DFT results

We ran r2SCAN+rVV10 on AgZnGaTe3 (P-4) and found that its calculated bandgap is 0.7 eV.
When CaGa2S4 (P21/c) is calculated with HSE06 hybrid DFT, the calculated bandgap is 3.5 eV. When CaGa2S4 (orthorhombic, Fddd) is measured, the band gap is 4.2 eV.
We ran r2SCAN+rVV10 on CaNi3Zn2 (P6/mmm) and found that its calculated bandgap is 0.0 eV.
We ran HSE06 hybrid DFT on Hf$_{2}$GaC (P6$_{3}$/mmc) and found that its calculated bandgap is 0.0 eV.
We ran r2SCAN meta-GGA on La2MgPdO6 (P21/c) and found that its calculated bandgap is 2.1 eV.
We ran DD-r2SCANH with spin-orbit coupling on MgGa2SnN4 (Pc) and found that its calculated bandgap is 3.0 eV.
We ran HSE06 hybrid DFT on V$_{2}$MoO$_{8}$ (Cmm2) and found that its calculated bandgap is 2.1 eV.
When RbZnScTe$_{3}$ (Cmcm) is calculated with HSE06 hybrid DFT, the calculated bandgap is 1.7 eV.
When CaZn3O4 (Cm) is calculated with G0W0 with spin-orbit coupling, the calculated bandgap is 3.4 eV.
When Ba$_{3}$AlP$_{3}$ (Cmce) is calculated with HSE06 hybrid DFT, the calculated bandgap is 1.4 eV.
We ran r2SCAN meta-GGA on Sr$_{3}$Bi$_{2}$O (Cmcm) and found that its calculated bandgap is 0.0 eV.
When MgZn$_{2}$Se$_{3}$ (Cc) is calculated with r2SCANh, the calculated bandgap is 2.9 eV.